Task: estimate the revTPSS result for GeSi$_4$Sn$_3$ [P$\bar{4}$3m, cubic].
Answer: density of states within about 0.4 eV of the Fermi level 0.034 states/eV per atom

Task: estimate the GAM result for Al$_\text{Mo}$ in Ba$_2$CrMoO$_6$ [Fm$\bar{3}$m, cubic] (sublattice concentration 1/4).
Answer: density of states within about 0.4 eV of the Fermi level 0.167 states/eV per atom, spin polarisation near the Fermi level -16.74 %, net spin moment of the cell 11.34 μB and largest spin moment on one atom 2.810 μB

Task: estimate the GGA-PBEsol result for Sn substituting for In in SrInB2O6 [R-3] (1 in 4).
Answer: density of states within about 0.4 eV of the Fermi level 0.440 states/eV per atom

Task: estimate the HSE result for Cu$_\text{i}$[0] in F$_5$PdPt [C2/c, monoclinic] (28 atoms per supercell).
Answer: density of states within about 0.4 eV of the Fermi level 0.098 states/eV per atom, spin polarisation near the Fermi level 31.11 %, net spin moment of the cell 1 μB and largest spin moment on one atom 1.535 μB